First-principles data

1. zinc-blende CdS, Ti-on-Cd substitution: r2SCAN distance from the Ti atom to its nearest neighbour, S (charge +1) 2.39 Å, displacement of the Ti atom from the lattice site (charge +1) 0.03 Å, distance from the Ti atom to its nearest neighbour, S (charge 0) 2.46 Å, displacement of the Ti atom from the lattice site (charge 0) 0.05 Å